DFT results

DFT (r2SCAN) predicts that HfNiRuSi₂ [I4̄m2] has a cell volume per atom of 14.3 Å³/atom.
SevenNet-l3i5 (machine-learned potential) predicts that NbWC2 [P-6m2] has a cell volume per atom of 11.0 Å³/atom.